Q: What does r2SCAN+D3(BJ)-ATM give for orthorhombic Li2NaS7Se2 (space group Imm2, no. 44)?
A: The atomic volume is 21 Å^3/atom.

Task: estimate the SevenNet-l3i5 (machine-learned potential) result for orthorhombic K2Pd3Se4 (space group Fmmm, no. 69).
Answer: lowest ω_opt(Γ) (< 0 if imaginary) 28.29 cm-1

Q: What does HSE06 hybrid DFT give for orthorhombic BeS2Zn (space group Pmc2_1, no. 26)?
A: The calculated band gap Eg is 4.4 eV.

Q: What does HSE06 hybrid DFT give for tetragonal SbYZr (space group P4/nmm, no. 129)?
A: The atomic volume is 25 Å^3/atom.

Q: What does r2SCAN meta-GGA give for hexagonal Ag2Pt3Sr (space group P6/mmm, no. 191)?
A: The electronic DOS in a window of about ±0.2 eV centered on the Fermi energy is 0.307 states/eV per atom, the direction-averaged Drude plasma frequency is 4.412 eV, the in-plane Drude plasma frequency is 4.548 eV, the intraband plasma energy for polarisation parallel to the c axis is 4.125 eV, the ρ × λ (directional average) is 18.29 10⁻¹⁶ Ω m² and the bulk resistivity × MFP, basal plane is 16.69 10⁻¹⁶ Ω m².

Q: What does r2SCAN meta-GGA give for Ta2Al3 (space group P4/m)?
A: The electronic DOS in a window of about ±0.2 eV centered on the Fermi energy is 0.406 states/eV per atom.

Q: What does HSE06 hybrid DFT give for monoclinic CuHg2InSe4 (space group Cm, no. 8)?
A: The calculated band gap Eg is 0.3 eV.

Q: What does GAM give for tetragonal OPoSr2 (space group P4/nmm, no. 129)?
A: The atomic volume is 30 Å^3/atom.

Task: estimate the r2SCAN+rVV10 result for Mo3SSe3Te2 (space group P3m1).
Answer: crystal density 6.886 g/cm³, average nearest-neighbor distance ⟨dNN⟩ 2.557 Å, length of lattice vector a 3.355 Å, cell parameter along the c axis 20.09 Å and mean distance between the molybdenum site and the 6 closest atoms 2.589 Å

Task: estimate the HSE06 hybrid DFT result for Ag2ZrF6 (space group P-31m) (remark: doubtful).
Answer: hole conductivity effective mass (directional harmonic mean) 8.188 m0

Q: What does HSE06 hybrid DFT give for monoclinic Cd2O3Zn (space group Cc, no. 9) (at 10 GPa)?
A: The atomic volume is 11 Å^3/atom.

Task: estimate the DD-RSH-CAM result for orthorhombic Ba2O3Sr (space group Cmcm, no. 63) (at 6 GPa).
Answer: calculated minimum direct band gap 5.342 eV